1. CoGaSn (space group F-43m, no. 216), Al on the Ga site (Al_Ga), 1 out of 8: v2-sregTM D(E) averaged from about 0.4 eV below to about 0.4 eV above E_F 0.700 states/eV per atom
2. Ba2Bi (space group I4/mmm, no. 139), neutral Bi monovacancy (V_Bi), supercell of 30 atoms: GGA-PBEsol D(E) averaged from about 0.4 eV below to about 0.4 eV above E_F 0.909 states/eV per atom
3. CsFeF4 (space group Pbcm, no. 57): HSE06 (remark: not the ground state) calculated maximum bandgap in the neighbourhood of the Fermi energy 3.794 eV, calculated occupied-unoccupied gap 3.794 eV, maximum site-projected spin moment 4.245 μ_B
4. Mg2Y6C (space group C2/m, no. 12): GGA-PBEsol heat of formation -0.1 eV per atom
5. CuO (space group P4_2/mmc, no. 131), Pb on the Cu site (Pb_Cu), x_Pb = 12.5%: PBEsol+DMFT largest local d moment surviving at long times in the paramagnet 0.717 μ_B, largest instantaneous d-shell magnetic moment 0.936 μ_B
6. KTbS2 (space group R-3m), Sr substituting for Tb, 1 in 7: GGA-PBEsol net spin magnetisation per cell 37 μ_B, maximum site-projected spin moment 5.941 μ_B
7. LaIrSn3 (space group I4mm, no. 107), (100) surface plane, 11.9-Å-thick slab: rVV10 D(E) averaged from about 0.2 eV below to about 0.2 eV above E_F 0.409 states/eV per atom
8. Sc5In4Ga (space group P4/mmm, no. 123), (110) surface plane, 9.0-Å-thick slab: HSE06 calculated electronic band gap 0.0 eV
9. Ti6Al7 (space group R-3m): HSE12s D(E) averaged from about 0.4 eV below to about 0.4 eV above E_F 0.389 states/eV per atom
10. Sn3Ge4C (space group P3m1, no. 156), (11-20) surface plane, 10.1-Å-thick slab: r²SCAN surface formation energy 0.6 J m⁻²
11. La2RuIrP2O2 (space group P-4m2), neutral O vacancy (site 2 of 2), 32-atom cell, from the pure elements: HSE06 (remark: doubtful: it includes the strain energy of another functional's geometry) defect formation energy 5.6 eV
12. YAlGeO5 (space group Pbam, no. 55): r2SCANh calculated maximum bandgap in the neighbourhood of the Fermi energy 5.836 eV, calculated occupied-unoccupied gap 5.836 eV
13. PtBr2I2 (space group C2/m, no. 12), S on the Br site (S_Br), 1 out of 10: rVV10 (remark: doubtful: the moment doesn't fit the electron count, so bands are partly filled on this k-mesh) net spin magnetisation per cell 1.111 μ_B, maximum site-projected spin moment 0.587 μ_B
14. Y4Sc3 (space group I4/mmm, no. 139), (101) surface plane, 3.4-Å-thick slab: GGA-PBEsol workfunction 3.1 eV
15. Sr2N2F (space group C2/c), (010) surface, 8.4 Å film: GGA-PBEsol workfunction 2.1 eV
16. SrV2O6 (space group C2/c, no. 15): HSE06 calculated electronic band gap 4.7 eV